{"compound": "CaBi4O9", "space_group": "P2/c", "method": "DFT-HSE06", "computed minimum direct band gap [eV]": 2.37, "computed electronic band gap Eg with SOC included [eV]": 2.13}